Simulation summary

Compound & Space group & System & Theory & Remark & Result & observed \\
\hline
Cu2Sn3 & P63/mmc & (0001) surface, 6.3 Å film & BEEF-vdW & - & density of states within about 0.2 eV of the Fermi level 0.635 states/eV per atom & - \\
KNaCdPbS$_4$ & C2 & - & GGA-PBEsol & doubtful: it relaxed to a cell whose proportions differ from the given one's by over 8% & median energy of the optical transitions 4.793 eV & - \\
BaMoF$_6$ & - & (11-20)-oriented slab, around 11 Å in thickness, indices relative to the ordered structure's axes, outermost F exchanged for H & GGA-PBEsol & - & net moment 0.25 μB/atom & - \\
SrAgGa$_6$ & P4/mmm & - & LDA & doubtful: it includes the strain energy of another functional's geometry & energy of formation -0.30 eV/atom & - \\
Pb$_6$S$_5$Te & P2/m & (110) surface plane, slab thickness = 11.0 Å & HSE06 & - & electron affinity 3.83 eV & - \\
Ta$_3$Mo$_3$S$_5$NSe$_6$ & - & atomically thin sheet, near configuration & r²SCAN & - & lattice constant a 11.47 Å; lattice constant b 19.90 Å; height between the outermost atoms 3.512 Å; shortest distance between the two N atoms 3.254 Å & - \\
Ti4ZnAl11 & P4mm & Cd substituting for Al (site 4 of 7), 9.09% Cd & TASK & - & density of states within about 0.4 eV of the Fermi level 0.351 states/eV per atom & - \\
magnesium oxide & P6$_3$mc & - & GGA-PBEsol & - & energy of formation -2.63 eV/atom & MgO (fcc, Fm-3m): formation enthalpy = -143.84 kcal/mol, or -3.1188 eV/atom (298 K) \\
Pb7S3Se4 & C2/m & (110) surface, 8.3 Å film & TM & - & electron affinity 3.65 eV & - \\
Ba2PtPd & - & (100) film, about 11 Å thick (on the ordered crystal's own axes) & GGA-PBEsol & - & calculated band gap 0.00 eV & - \\
CaRhBi & Pnma & (100) surface plane, slab thickness = 7.3 Å & r²SCAN+SOC & - & work function 3.84 eV & - \\
Ru$_2$Ni$_3$CuAl$_6$ & P4mm & V$_{Ru}^{×}$ center (site 2 of 2), periodic cell with 48 atoms & HISS & - & density of states within about 0.4 eV of the Fermi level 0.225 states/eV per atom & - \\
LaYCu2Hf4N8 & Amm2 & - & HISS & - & mean electron mass 0.61 m_e & - \\
thortveitite-type Sc2Ge2O7 & C2/m & Ru substituting for Ge, 1 in 6 & SevenNet-l3i5 (machine-learned potential) & - & substitution energy 3.93 eV & - \\
B2 CaHg & - & (110) surface plane, slab thickness = 15.8 Å & GGA-PBEsol & - & density of states within about 0.2 eV of the Fermi level 0.648 states/eV per atom & - \\
ordered Ta$_{0.5}$Nb$_{0.5}$Mo$_3$ & P4/mmm & Nb$_{Mo}^{×}$ center (site 3 of 3), vs. pure elements, 32 atoms/cell & GGA-PBEsol & - & defect formation energy 0.08 eV & - \\
Ag1 As2 Ba2 Cu1 & Amm2 & - & GGA-PBEsol & - & energy of formation -0.66 eV/atom & - \\
CdAlAsSe & R3m & - & HSE06 & - & calculated band gap 1.95 eV & - \\
Ta$_4$WC$_2$N$_3$ & P3m1 & V$_{N}^{×}$ center (site 1 of 3), periodic cell with 40 atoms & r²SCAN & - & mean outward shift of the defect site's first shell of neighbours 0.022 Å; largest shift of a host atom 0.025 Å & - \\
Ca$_3$NSb & P6$_3$/mmc & Se$_{Sb}$ center, 1 in every 6 substituted & r²SCAN & - & lattice constant a 6.813 Å; lattice constant c 6.004 Å; mean distance from the doped site to its 12 nearest neighbours 3.556 Å; change in volume per atom -0.513 % & - \\
3R β-CuCNS & - & Nb$_{Cu}$ center, 1 in every 8 substituted & HSE06 & - & lattice constant a 3.913 Å; lattice constant c 16.41 Å; mean distance from the doped site to its nearest neighbour 2.042 Å; change in volume per atom 1.220 % & - \\
Sc$_3$ZnN & R-3c & (10-10) surface plane, slab thickness = 3.5 Å & optB88-vdW & doubtful: it includes the strain energy of another functional's geometry & surface energy 1.87 J/m2 & - \\
YZrP$_2$ & R-3m & P$_{i}^{×}$ center, periodic cell with 28 atoms & r²SCAN & - & density of states within about 0.4 eV of the Fermi level 0.346 states/eV per atom & - \\
ZrPS & C2/m & neutral N interstitial, 30-atom cell & SOGGA & - & density of states within about 0.4 eV of the Fermi level 0.166 states/eV per atom & - \\